[EAM (force field)] FePdNi₃ in P1̄, (100) slab, 8.2 Å thick layer: surface energy per unit area = 1.92 J m-2